Computed values

SrNiTeO6 (space group No. 149) by r²SCAN+U → optical dielectric constant 4.69, ionic permittivity 5.21, index of refraction 2.17, optical anisotropy Δn 0.520, below-gap reflectance 0.136, clamped-ion polarisability 15.6 Å³ per formula unit
BaAg2SiS4 (space group I222) by HSE06 hybrid DFT → optical dielectric constant 5.31, index of refraction 2.30, optical anisotropy Δn 0.152, below-gap reflectance 0.156, clamped-ion polarisability 26.1 Å³ per formula unit